{"formula": "Al1 Cu1 Se4 Zn2", "sg": "I-42m", "xc": "HSE06, with r2SCAN's spin-orbit correction", "computed band gap in the photodiode [eV]": 2.21}
{"formula": "wurtsalt ZnZrN2", "sg": "P3m1", "xc": "HSE06, with r2SCAN's spin-orbit correction", "computed band gap in the photodiode [eV]": 3.20}
{"formula": "I3 Te1 Tl1", "sg": "P2₁/c", "case": "wavelength: 355, thickness: 2000, diameter: 50, bias: 3, gap: HSE06, bands: semilocal", "xc": "HSE06, with r2SCAN's spin-orbit correction", "computed band gap in the photodiode [eV]": 1.58}
{"formula": "Cd2 Hg1 Se1 Te2", "sg": "I-4m2", "case": "wavelength: 850, thickness: 600, diameter: 5, bias: 1.2, gap: G0W0, bands: hse06", "xc": "G0W0 from r2SCAN, with r2SCAN's spin-orbit correction", "computed band gap in the photodiode [eV]": 0.61}
{"formula": "Ba1 Cu1 Se3 Y1", "sg": "Cmcm", "xc": "HSE06, with r2SCAN's spin-orbit correction", "computed band gap in the photodiode [eV]": 1.79}
{"formula": "In3 Rb1 S5", "sg": "P2/m", "case": "wavelength: 355, thickness: 2000, diameter: 50, bias: 3, gap: HSE06, bands: hse06", "xc": "HSE06, with r2SCAN's spin-orbit correction", "computed band gap in the photodiode [eV]": 2.11}
{"formula": "Mg1 Se3 Zn2", "sg": "Cc", "xc": "HSE06, with r2SCAN's spin-orbit correction", "computed band gap in the photodiode [eV]": 2.62}
{"formula": "B4 Mo1 Y1", "sg": "Pbam", "xc": "HSE06, with r2SCAN's spin-orbit correction", "computed band gap in the photodiode [eV]": 0.52}
{"formula": "Al1 Ca3 N3", "sg": "P2₁/c", "xc": "HSE06, without spin-orbit coupling", "computed band gap in the photodiode [eV]": 3.64}
{"formula": "monoclinic GaTe", "sg": "C2/m", "xc": "HSE06, with r2SCAN's spin-orbit correction", "computed band gap in the photodiode [eV]": 1.63}
{"formula": "MgAl6O10", "sg": "Cm", "xc": "HSE06, without spin-orbit coupling", "computed band gap in the photodiode [eV]": 5.53}
{"formula": "K4 O4 Te1", "sg": "P-1", "xc": "HSE06, with r2SCAN's spin-orbit correction", "computed band gap in the photodiode [eV]": 3.08}
{"formula": "baddeleyite-type ScOF", "xc": "HSE06, without spin-orbit coupling", "computed band gap in the photodiode [eV]": 6.45}
{"formula": "Cl7 Nb3", "sg": "Cmce", "xc": "HSE06, with r2SCAN's spin-orbit correction", "computed band gap in the photodiode [eV]": 1.40}
{"formula": "Bi4 Ge3 O12", "sg": "I-43d", "xc": "HSE06, with r2SCAN's spin-orbit correction", "computed band gap in the photodiode [eV]": 4.49}
{"formula": "orthorhombic GeS", "sg": "Pnma", "xc": "HSE06, with r2SCAN's spin-orbit correction", "computed band gap in the photodiode [eV]": 1.68}
{"formula": "Hf1 Mg1 N2", "sg": "I4₁/amd", "xc": "HSE06, with r2SCAN's spin-orbit correction", "computed band gap in the photodiode [eV]": 1.72}
{"formula": "SrPrCuSe3", "sg": "Pnma", "xc": "HSE06, without spin-orbit coupling", "remark": "4f levels left out", "computed band gap in the photodiode [eV]": 1.79}
{"formula": "Li1 Se2 Tb1", "sg": "R-3m", "xc": "HSE06, without spin-orbit coupling", "remark": "4f levels left out", "computed band gap in the photodiode [eV]": 2.30}
{"formula": "Sb2 Se2 Te1", "sg": "R-3m", "case": "wavelength: 780, thickness: 2500, diameter: 30, bias: 5, gap: HSE06, bands: semilocal, permittivity: 80", "xc": "HSE06, with r2SCAN's spin-orbit correction", "remark": "with an input set by hand", "computed band gap in the photodiode [eV]": 0.50}
{"formula": "Ba1 Cu1 Te3 Y1", "sg": "Cmcm", "xc": "HSE06, with r2SCAN's spin-orbit correction", "computed band gap in the photodiode [eV]": 0.97}
{"formula": "Cl6 Hg3 Te2 Zr1", "sg": "P2₁/c", "xc": "HSE06, with r2SCAN's spin-orbit correction", "computed band gap in the photodiode [eV]": 3.62}
{"formula": "Bi1 Sb1 Se3", "sg": "Pnma", "xc": "HSE06, with r2SCAN's spin-orbit correction", "computed band gap in the photodiode [eV]": 0.90}
{"formula": "skutterudite Co₂Ge₃S₃", "sg": "R-3", "xc": "HSE06, with r2SCAN's spin-orbit correction", "computed band gap in the photodiode [eV]": 1.19}
{"formula": "Cd1 Ge1 In2 N4", "sg": "I-42m", "case": "wavelength: 850, thickness: 1200, diameter: 5, bias: 3.4, gap: HSE06, bands: hse06, hole mobility: 7", "xc": "HSE06, with r2SCAN's spin-orbit correction", "remark": "with an input set by hand", "computed band gap in the photodiode [eV]": 1.16}
{"formula": "Al1 B1 Ba1 O4", "sg": "R3", "case": "wavelength: 430, thickness: 400, diameter: 20, bias: 0.8, gap: HSE06, bands: semilocal", "xc": "HSE06, with r2SCAN's spin-orbit correction", "computed band gap in the photodiode [eV]": 6.04}
{"formula": "X2-Sc₂SiO₅", "xc": "HSE06, without spin-orbit coupling", "computed band gap in the photodiode [eV]": 6.43}
{"formula": "Ruddlesden-Popper Ba2ZrO4", "sg": "I4/mmm", "xc": "HSE06, with r2SCAN's spin-orbit correction", "computed band gap in the photodiode [eV]": 4.60}
{"formula": "ordered Ga₀.₂₅Al₀.₇₅N", "sg": "Pm", "xc": "HSE06, with r2SCAN's spin-orbit correction", "computed band gap in the photodiode [eV]": 4.92}
{"formula": "2H-CuAlO2", "sg": "P63/mmc", "xc": "HSE06, without spin-orbit coupling", "computed band gap in the photodiode [eV]": 3.48}
{"formula": "Al1 Se3 Y1", "sg": "Pm", "xc": "HSE06, with r2SCAN's spin-orbit correction", "computed band gap in the photodiode [eV]": 2.43}
{"formula": "Bi1 Mg1 O3", "sg": "R3", "xc": "HSE06, with r2SCAN's spin-orbit correction", "computed band gap in the photodiode [eV]": 1.98}